DFT results

Calculations on O6 Ra2 Ti1 Zr1 (Fm-3m, #225) with HSE06 yield a formation enthalpy of -3.20 eV/atom.